| Crystal | System | Functional | Shortest H–Ir bond length between adsorbate and surface [angstrom] |
|---|---|---|---|
| hydrogen adatom on hydrogen-precovered iridium (211) (5.5 × 10¹⁴ preadsorbed atoms/cm²) | 1.09 nm² cell | rev-vdW-DF2 | 1.75 |